crystal; space group; method; result
BaCu5Ga7; Imm2; r²SCAN; "interband ε2 (0.5 eV) 89; interband ε2 (0.75 eV) 59; interband ε2 (1 eV) 56; interband ε2 (1.25 eV) 48; interband ε2 (1.5 eV) 42; interband ε2 (2 eV) 30"
BiGa2La; P4/mmm; r2SCAN+rVV10; "absorption of a small sphere in water (400 to 700 nm) 14 μm²/μm³; absorption of a small sphere in water (700 to 1350 nm) 2.9 μm²/μm³"
Pd5GaSi; P4/mmm; r²SCAN; "colour CIELAB (L*) 84; colour CIELAB (a*) -2; colour CIELAB (b*) 3; colour CIELAB (C*) 4"
Y2CoPt4Ga3; P-4m2; r²SCAN; "mean Bader basin volume (Y) 15.3 Å³; mean Bader basin volume (Co) 13.1 Å³; mean Bader basin volume (Pt) 23.7 Å³; mean Bader basin volume (Ga) 13.7 Å³"
KNa3H4; I4/mmm; r²SCAN; volume 16.2 Å³/atom
WFePd14; P4/mmm; r²SCAN; "nearest neighbours (W–Pd) 2.69 Å; nearest neighbours (Fe–Pd) 2.70 Å; nearest neighbours (Pd–Pd) 2.70 Å"
Al3TlS5; C2/m; HSE; theoretical band gap 2.67 eV
TiCu3LiSe4; P-43m; r²SCAN; volume 20.7 Å³/atom
Au7La3Ge4; C2/m; r²SCAN; states at the Fermi level 0.35 per eV per atom
MoCs2SCl5; I4mm; r2SCAN+U+rVV10; "electron density of states mass 8.6 m_e; effective density of conduction states at 300 K 6.3e+20 per cm³; distance to the next conduction band of its spin 0.00 eV; hole mass 9.6 m_e; hole density of states mass 6.6 m_e; effective density of valence states at 300 K 4.3e+20 per cm³"
CaYGa3O7; Cmm2; r²SCAN; "electron density of states mass 0.41 m_e; effective density of conduction states at 300 K 6.6e+18 per cm³; distance to the next conduction band 1.65 eV; hole mass 3.2 m_e; hole density of states mass 5.1 m_e; effective density of valence states at 300 K 2.9e+20 per cm³"
RhV2Ta; Ama2; r²SCAN; "states at the Fermi level per eV per atom of its element (Ta 5d) 0.30; states at the Fermi level per eV per atom of its element (V 3d) 0.64; states at the Fermi level per eV per atom of its element (Rh 4d) 0.26"